[r2SCAN+rVV10] monoclinic Tl2SrZrSe4 (#10): effective mass of holes at 7° to the c-axis = 0.15 m_0, effective hole mass parallel to b = 0.42 m_0, hole eff. mass (7° from bc-plane normal) = 0.45 m_0
[r2SCAN+U] monoclinic BaFeMo2O8 (#12): hole effective mass mh* at 10° from [100] = 18 m_0, effective hole mass parallel to b = 25 m_0
[DFT (r2SCAN)] orthorhombic BaB2S3O13 (#62): effective mass of holes in the c direction = 2.2 m_0
[r2SCAN+rVV10] C10H12N4O5 (P-1): hole effective mass along a direction 3° from [1−10] = 6.4 m_0, effective mass of holes at 20° to the c-axis = 38 m_0, hole effective mass along a direction 10° from [111] = 47 m_0
[DFT (r2SCAN)] rhombohedral RbKLiAlF6 (#166): m* of holes parallel to the (001) plane = 7.3 m_0
[r2SCAN+rVV10] C15H16O3S (Pc): hole eff. mass (2° from bc-plane normal) = 6.2 m_0, effective mass of holes at 2° to the c-axis = 11 m_0, effective hole mass parallel to b = 37 m_0
[DFT (r2SCAN)] orthorhombic Na2Li2B2O5 (#63): effective hole mass parallel to b = 3.0 m_0, effective mass of holes in the c direction = 4.0 m_0, mh* along a = 34 m_0
[r2SCAN+rVV10] orthorhombic CsRb2MgCl5 (#71): effective hole mass parallel to b = 1.1 m_0